{"formula": "Q³ α-cristobalite SiO2(101) surface (4.9 SiOH nm⁻²)", "case": "band of the bend of OH bonded to Hf (mixed with the Hf-O stretch of OH bonded to Hf; torsion of OH bonded to Si; one mode per cell) at the reacting site after the step Hf-O-H* + InMe3 → Hf-O-InMe2* + CH4 (earlier: HfCl4 binds at O-H and loses Cl as HCl, then H2O replaces the grafted group's Cl with OH, releasing HCl (three times)), A_cell = 1.6 nm²", "xc": "rev-vdW-DF2", "remark": "such values missed their lab check in r2SCAN+rVV10; the product may have lower forms", "ν̃_harm [cm^-1]": 504}